First-principles data

Compound & System & Functional & Remark & Result \\
\hline
Si(100)-(2×1) slab fully Cl-capped at the dimers, one Cl per dimer atom & etch step Cl(g) → Cl (on its neighbour Si), with none of the surface's bonds parted (the first reaction of Cl• near the Si-Si back bond of (*Si)2(*SiCl)SiCl; doped with As; As in place of a subsurface Si, two bonds from the site), 1.18 nm² supercell & RPBE//r2SCAN+rVV10 & r2SCAN+rVV10 missed its lab check on barriers; a lower path may exist; another bond may react more easily; semilocal DFT tends to lower or remove radicals' barriers; the etchant has already bound at the start; the product is barely a minimum; the saddle covers only part of the step; the saddle may be that of another motion & activation barrier in the reverse direction 0.01 eV \\
non-defective Hf-O bond near the HfO$_{2}$-on-GaAs(110) interface & 1.8 Å into the amorphous HfO2 from interface 1, the upper (110) face of GaAs against HfO2, total charge 0, reaction: Hf-O + H2 → Hf-H + H-O & HISS & one path at one site in one model; the products have a lower arrangement; not checked against measurements & energy of the transition state relative to the final state 0.41 eV \\
W(110) with a terrace F density of 0.9 per nm² & etch step *WF5 + *F → WF6(g) (the W is an adatom, and takes F from the terrace), 1.13 nm² supercell & RPBE//r2SCAN+rVV10 & not checked against measurements; a higher saddle may lie on the way; its electronic state is in doubt; the path was followed in a higher electronic state; the saddle may be that of another motion & activation energy of the reverse reaction, measured from the adsorbed products 0.50 eV \\
Pt(111) clean surface & reaction Ti(NMe2)4 → Ti(NMe2)3* + NMe2* (dissociative adsorption), 1.07 nm² supercell & RPBE//r2SCAN+rVV10 & r2SCAN+rVV10 missed its lab check on barriers; a higher saddle may lie on the way; its electronic state is in doubt; other bonds change too; the saddle covers only a later part of the step; the saddle covers only part of the step & ΔE‡_rev 0.23 eV \\
a Si dangling bond (backed by two Si and one O) near the interface of HfSiO4 on Si(001) & 0.6 Å into the Si from interface 2, the lower (001) face of Si against HfSiO4, total charge 0, reaction: Si-Cl + H2O → Si-OH + HCl & HSE06 & one path at one site in one model; more than one step, with one saddle converged; not checked against measurements & energy of the transition state relative to the final state 0.17 eV \\
bare HfO$_{2}$(-111) slab of the monoclinic polymorph & reaction Sn(NMe2)4 → Sn(NMe2)3* + NMe2* (dissociative adsorption), 1.31 nm² supercell & ωB97M-V//r2SCAN+rVV10 & r2SCAN+rVV10 missed its lab check on barriers; a higher saddle may lie on the way; a lower path may exist; crowded by its periodic images; the saddle covers only a later part of the step; the saddle covers only part of the step & ΔE‡_rev 0.11 eV \\
oxygen vacancy near the a-Al$_{2}$O$_{3}$/a-SiO$_{2}$ interface & 6.1 Å into the amorphous SiO2 from interface 1, total charge 0, reaction: among the atoms of Si-Si + H2O, a step that breaks O-H and forms Si-H & RPBE & one path at one site in one model; a more direct path may be much lower; may include a change elsewhere in the stack; the top is that of the reactants' approach, before the bond breaks; the bond breaks after this top; not checked against measurements & energy of the transition state relative to the final state 2.95 eV \\
an N vacancy near the interface of Si3N4 on the polar faces of Al0.25Ga0.75N & 5.3 Å into the amorphous Si3N4 from interface 2, the N face, (000-1), of Al0.25Ga0.75N against Si3N4, total charge +2, reaction: H in the N vacancy → the vacancy + H on a nearby anion & HISS & one path at one site in one model; a route with other bond changes is lower; the products have a lower arrangement; not checked against measurements & energy of the transition state relative to the final state 1.48 eV \\
otherwise H-covered GaN(0001)-(2×2) N-adatom surface & reaction OH* + H* → H2O(g) (recombinative desorption) at an adatom and the nearest rest atom (N-H and Ga-OH), 1.05 nm² supercell & r2SCAN+rVV10 & this method missed its lab check on barriers; other bonds change too; the saddle may be that of another motion & reverse reaction barrier relative to the adsorbed product state 2.60 eV; overall activation energy, largest rise from any state to a later one, with desorption included 3.61 eV \\
hydroxylated (101) surface of α-cristobalite SiO$_{2}$, 4.9 OH nm⁻², all single silanols & reaction O-Sb(NMe2)2* + H2O → O-Sb(NMe2)(OH)* + HNMe2 (co-reactant's ligand exchange; following O-H* + Sb(NMe2)3 → O-Sb(NMe2)2* + HNMe2; the grafted Sb is bonded to one O of the surface), 1.63 nm² supercell & r2SCAN+rVV10 & this method missed its lab check on barriers; a higher saddle may lie on the way; other bonds change too; the saddle covers only a later part of the step; the saddle covers only part of the step & reverse reaction barrier relative to the adsorbed product state 0.37 eV \\
a Ga dangling bond (backed by three As) near the interface of Al2O3 on In0.5Ga0.5As(110) & 1.2 Å into the In0.5Ga0.5As from interface 1, the upper (110) face of In0.5Ga0.5As against Al2O3, total charge 0, reaction: Ga-H → bare Ga + H in a nearby bond & RPBE & one path at one site in one model; the bonds that change differ from those named; an end point may not be fully relaxed; the path dips below its end; not checked against measurements & energy of the transition state relative to the final state 0.40 eV; energy of reaction (final minus initial state) 0.90 eV \\
amorphous Si2N2O with 1.7 NH2, 3.4 OH and 3.4 NH per nm² & etch step (*N)(*O)2Si(NH2) + HF(g) + HF(g) → (*N)(*O)2SiF + HF(g) + NH3(g) (HF replacing NH2, with a second HF as the proton's relay), at the Si that starts bonded to O at 1.63, O at 1.64, N at 1.71 and N at 1.72 Å, whose 1.71 Å bond breaks, 1.18 nm² cell & rev-vdW-DF2//r2SCAN+rVV10 & r2SCAN+rVV10 missed its lab check on barriers; a higher saddle may lie on the way; its edge-sharing tetrahedra may be unusually reactive; one patch of a glass that a learned potential made; one site of one small amorphous model; the saddle covers only a later part of the step; the saddle covers only part of the step; the surface is metastable, as it has a lower form & activation energy of the reverse reaction starting from the adsorbed products 0.59 eV \\
F-terminated Si$_{0.5}$Ge$_{0.5}$(100)-(2×1) with one F per dimer atom & etch step (*Si)GeF3 + *Ge-F → *Si + *Ge + GeF4(g) (GeF4 leaving, with a neighbour's F; once the site has reacted with 2 F2), at the Ge that starts bonded to F at 1.70, F at 1.76, F at 1.76, F at 2.27 and Si at 2.37 Å, whose 2.37 Å bond breaks, 1.22 nm² cell & RPBE//r2SCAN+rVV10 & r2SCAN+rVV10 missed its lab check on barriers; a higher saddle may lie on the way; may include the relief of strain in an etched pit; one random arrangement of the alloy; the saddle covers only a later part of the step; the saddle covers only part of the step & activation energy of the reverse reaction starting from the adsorbed products 0.76 eV \\
oxygen vacancy near the a-HfO$_{2}$/a-SiO$_{2}$ interface & 5.6 Å into the amorphous HfO2 from interface 2, total charge +1, reaction: H in the O vacancy → the vacancy + H on a nearby anion & HSE06 & one path at one site in one model; the products have a lower arrangement; not checked against measurements & energy of the transition state relative to the final state 0.54 eV; energy of reaction (final minus initial state) 2.60 eV \\
clean MgO(100) surface & etch step COF2(g) → COF (on 1 Mg and 1 O) + F (on 2 Mg), with the surface's Mg-O parted (COF2 breaking its C-F bond), cell area 1.41 nm² & rev-vdW-DF2//r2SCAN+rVV10 & not checked against measurements; a lower path may exist; the path starts from an adduct; the product is barely a minimum; the saddle covers only a later part of the step; the saddle covers only part of the step; the saddle may be that of another motion & backward activation energy E$_{a}$,b 0.01 eV \\
a Ge dangling bond (backed by three Ge) near the interface of GeO2 on Ge(001) & 0.9 Å into the Ge from interface 1, total charge 0, reaction: Ge-Cl + H2O → Ge-OH + HCl & HISS & one path at one site in one model; the products have a lower arrangement; not checked against measurements & energy of the transition state relative to the final state 0.27 eV; energy of reaction (final minus initial state) 0.74 eV \\
(111)-oriented germanium in which every top surface atom carries one H atom & etch step (*Ge)Ge(OH)3 + H2O(g) → *GeH + Ge(OH)4(g) (H2O breaking the last Ge-Ge back bond; once the site has reacted with 2 H2O), cell area 1.25 nm² & r2SCAN+rVV10 & this method missed its lab check on barriers; may include the relief of strain in an etched pit & activation energy of the reverse reaction starting from the adsorbed products 1.51 eV \\
AlN(0001), with three F for every four top Al atoms & etch step *AlF + HF(g) → *AlF-F + H (on 1 N) (HF splitting its H-F bond), at a site with one Al that starts bonded to F at 1.67, N at 1.91, N at 1.93 and N at 1.93 Å, 1.00 nm² cell & RPBE//r2SCAN+rVV10 & not checked against measurements; a higher saddle may lie on the way; the polar slab has an unscreened field; the saddle covers only a later part of the step; the saddle covers only part of the step & backward activation energy E$_{a}$,b 0.78 eV \\
oxygen vacancy near the a-SiO$_{2}$/β-Ga$_{2}$O$_{3}$(-201) interface & 5.1 Å into the amorphous SiO2 from interface 1, total charge 0, reaction: Si-Si + H2 → Si-H + H-Si & HSE06 & one path at one site in one model; not checked against measurements & energy of the transition state relative to the final state 2.61 eV \\
Ta(110) clean surface & reaction SiCl4 → SiCl3* + Cl* (dissociative adsorption), 1.23 nm² supercell & rev-vdW-DF2//r2SCAN+rVV10 & r2SCAN+rVV10 missed its lab check on barriers; other bonds change too & ΔE‡_rev 6.21 eV \\
hydrogen-terminated 4H-SiC(0001) with one Si-H bond per top-layer Si atom & etch step (*C)Si(OH)3 + H2O(g) → *CH + Si(OH)4(g) (H2O breaking the last Si-C back bond; once the site has reacted with 2 H2O), cell area 0.98 nm² & r2SCAN+rVV10 & this method missed its lab check on barriers; may include the relief of strain in an etched pit; on the hexagonally stacked one of this polytype's two terraces & activation energy of the reverse reaction starting from the adsorbed products 4.41 eV \\
hydroxylated alpha-phase Al$_{2}$O$_{3}$(0001) carrying 5.1 on-top OH and 5.1 bridging OH per nm² & etch step *Al + *OH + HCl(g) + H2O(g) → *Al-Cl + H2O(g) + H2O(g) (HCl turning OH into H2O, with H2O as the proton's relay), cell area 1.37 nm² & r2SCAN+rVV10 & not checked against measurements; a higher saddle may lie on the way; the saddle covers only a later part of the step; the saddle covers only part of the step & activation energy of the reverse reaction starting from the adsorbed products 0.24 eV \\
a regular Si-O bond near the interface of nitrided SiO2 on Si(001) & 0.9 Å into the amorphous SiO2 from interface 1, total charge 0, reaction: among the atoms of Si-O + H2O, a step that breaks O-H and forms Si-O and O-H & RPBE & one path at one site in one model; a more direct path may be much lower; a higher saddle may be missing; not checked against measurements & energy of the transition state relative to the final state 0.46 eV \\
a Si dangling bond (backed by two O and one Ge) near the interface of SiO2 on Ge(001) & 1.1 Å into the amorphous SiO2 from interface 2, total charge 0, reaction: Si• + HCl → Si-Cl + H & HISS & one path at one site in one model; the products have a lower arrangement; not checked against measurements & energy of the transition state relative to the final state 0.25 eV; energy of reaction (final minus initial state) 0.01 eV \\